First-principles data

Compound; Symmetry; Case; Functional; Remark; Result
Si44O66 model of amorphous SiOₓ with x = 1.5; -; reaction Si-O + NH3 → Si-NH2 + H-O of one molecule with one Si-O bond, product of attack on a representative 1.61 Å Si–O bond, attacked Si initially coordinated by 4 O, leaving O by 2 Si at 165° to that bond; r2SCAN+rVV10; "the glass is a bond-switching model; other bonds change too"; "Si–O distance (attacked atom to leaving atom) 3.20 Å; interatomic distance from the attacked Si center to the N of the reacting molecule 1.75 Å; distance d(N–H) between the molecule's N and the H being transferred 2.37 Å; r(leaving O···transferred H) 0.97 Å"
TaSi2; P6222; interstitial C, most stable site, C next to 2 Si and 1 Ta; r²SCAN; rough, from a coarse k-mesh; trace of the relaxation volume tensor 11.7 Å³